Crystal & Symmetry & Case & Functional & Mean distance to the nearest neighbour [Å] & Distance between the film's outermost nuclei [Å] & Shortest distance between two atoms [Å] \\
\hline
monoclinic AlGa5P6 & Cm & (0 1 0) facet, 5.8 Å thick film & DFT-PBEsol & 2.335 & 4.263 & 2.318 \\